1. SrPo6Te2 (P21): r2SCAN calculated direct band gap 0.29 eV